DFT results

[LDA] Pd2SnPtTe4 (Pm), 1 + 1 superlattice: density of states within about 0.4 eV of the Fermi energy = 0.516 states/eV per atom
[GGA-PBEsol] RuFeSiP (Pm, No. 6), superlattice period 2 + 2: density of states within about 0.4 eV of the Fermi energy = 0.584 states/eV per atom, spin polarization P close to the Fermi level = -20.48 %, largest single-site spin moment (m_max) = 0.820 μ_B
[r2SCAN+rVV10] YTaSiGe (Pc), 2 + 2 superlattice: density of states within about 0.4 eV of the Fermi energy = 0.322 states/eV per atom
[GGA-PBE] Al₂Ga₂SiCO₂ (P3m1, No. 156), superlattice period 1 + 1: density of states within about 0.4 eV of the Fermi energy = 0.246 states/eV per atom
[LDA] VHfSiGe (Pmm2, No. 25): density of states within about 0.4 eV of the Fermi energy = 0.754 states/eV per atom
[PBE+D3(BJ)] AlVSe4 (P2/m): density of states within about 0.4 eV of the Fermi energy = 0.500 states/eV per atom, spin polarization P close to the Fermi level = 28.15 %, largest single-site spin moment (m_max) = 0.496 μ_B
[GGA-PBEsol] Au2CuPdIn3Sn (Pm), 2 + 2 superlattice: density of states within about 0.4 eV of the Fermi energy = 0.356 states/eV per atom
[revTPSS] Cr₂Ti₂CN₃ (Cmm2, No. 35), superlattice period 2 + 2: density of states within about 0.4 eV of the Fermi energy = 0.397 states/eV per atom, spin polarization P close to the Fermi level = 12.37 %, largest single-site spin moment (m_max) = 2.256 μ_B